Calculated properties

At the r2SCAN+rVV10 level, the reaction O-H* + Zr(NMe2)4 → O-Zr(NMe2)3* + HNMe2 (first ligand exchange) on amorphous SiO2 with 4.1 OH per nm² (1.45 nm² cell) (remark: one patch of a glass that a learned potential made; other bonds change too) shows a highest occupied orbital energy E_HOMO of the reacted slab (vacuum level at zero, any gaseous product desorbed) of -4.91 eV, a lowest unoccupied energy level of the product slab with respect to vacuum, without any gaseous by-product of -1.80 eV and an outward dipole moment change Δμ per cell after the reaction step, relative to the surface before it, excluding any gas-phase product of 0.12 e Å.

According to r2SCAN+rVV10, the etch step (*Ge)GeH2F + HCl(g) → *GeH + GeH2ClF(g) (HCl breaking the last Ge-Ge back bond) on slab of Ge(111) whose top-layer atoms are each capped with one H (simulation box with 1.25 nm² in-plane area) (remark: its k-points omit Γ, so the gap may be too wide) has a position of the slab's highest filled level prior to reaction, with the vacuum level set to zero of -4.82 eV, a position of the slab's lowest empty level prior to reaction, with the vacuum level set to zero of -3.34 eV and a top of the slab's occupied states relative to vacuum at the end of the step, with any evolved gas removed of -4.69 eV.

According to r2SCAN+rVV10, the reaction N-SiH(NMe2)2* + N → N-Si(NMe2)2* + NH (hydrogen abstraction by a radical; following N-H* + SiH(NMe2)3 → N-SiH(NMe2)2* + HNMe2; the grafted Si is bonded to one NH of the surface) on β-Si3N4(0001) with NH2 at 6.0 × 10¹⁴ cm⁻² and NH at 6.0 × 10¹⁴ cm⁻² (simulation box cross-sectional area: 1.50 nm2) has an ε_HOMO of the starting slab relative to the vacuum level of -4.39 eV, a slab ε_LUMO referenced to the vacuum level (before reaction) of -0.66 eV and an outward dipole change Δμ per cell (TS − initial surface) of -0.08 e Å.

According to r2SCAN+rVV10, the etch step (*C)3Si• + HCl(g) → (*C)3SiCl + H(g) (the dangling bond taking Cl from HCl) on 4H-SiC(0001) with a monolayer of H (one on each outermost Si atom) (simulation box with 0.98 nm² in-plane area) (remark: on the hexagonally stacked one of this polytype's two terraces) has a top of the slab's occupied states relative to vacuum at the end of the step, with any evolved gas removed of -6.28 eV, a vacuum-aligned lowest unoccupied level of the product slab, free of gaseous products of -3.46 eV and an outward surface dipole change per cell from before to after the step, with any gas-phase product removed of -0.08 e Å.